DFT results

r2SCAN run on Au4InBi (Cmcm) finished: minimum gold–indium bond distance d_min = 2.81 Å, closest Au–Au contact distance = 2.82 Å, minimum gold–bismuth bond distance d_min = 2.95 Å
r2SCAN run on Eu2Au3Al4Si2 (Cmmm) finished: closest Si–Si contact distance = 2.43 Å, minimum gold–silicon bond distance d_min = 2.47 Å, minimum gold–aluminum bond distance d_min = 2.58 Å, minimum europium–silicon bond distance d_min = 3.22 Å
r2SCAN run on Sc2NiPt3Si4 (P-4m2) finished: minimum platinum–silicon bond distance d_min = 2.36 Å, minimum nickel–silicon bond distance d_min = 2.40 Å, minimum scandium–silicon bond distance d_min = 2.90 Å
r2SCAN+U run on K3CeCr2O8 (Cm) finished: minimum chromium–oxygen bond distance d_min = 1.62 Å, minimum cerium–oxygen bond distance d_min = 2.16 Å, minimum potassium–oxygen bond distance d_min = 2.56 Å
r2SCAN run on MgZr5Rh6 (Immm) finished: minimum zirconium–rhodium bond distance d_min = 2.77 Å, minimum magnesium–rhodium bond distance d_min = 2.85 Å
r2SCAN run on ScIrGe (Pnma) finished: minimum iridium–germanium bond distance d_min = 2.49 Å, minimum scandium–germanium bond distance d_min = 2.83 Å
r2SCAN+rVV10 run on Th5Sb4As (R-3m) finished: minimum thorium–arsenic bond distance d_min = 3.01 Å, minimum thorium–antimony bond distance d_min = 3.16 Å
r2SCAN run on Pt9Zn2Sn (P4/mmm) finished: minimum platinum–zinc bond distance d_min = 2.74 Å, closest Pt–Pt contact distance = 2.75 Å, minimum platinum–tin bond distance d_min = 2.78 Å
r2SCAN run on Hf3Zr2NbN6 (C2/m) finished: minimum hafnium–nitrogen bond distance d_min = 2.21 Å, minimum zirconium–nitrogen bond distance d_min = 2.29 Å, minimum niobium–nitrogen bond distance d_min = 2.32 Å
r2SCAN+rVV10 run on C18H18ClN3O4 (P1) finished: minimum carbon–chlorine bond distance d_min = 1.73 Å
r2SCAN run on ScHf2Fe (Cmcm) finished: minimum hafnium–iron bond distance d_min = 2.61 Å, minimum scandium–iron bond distance d_min = 2.74 Å
r2SCAN run on CrCo5Al4 (P4/mmm) finished: minimum cobalt–aluminum bond distance d_min = 2.44 Å, minimum chromium–cobalt bond distance d_min = 2.44 Å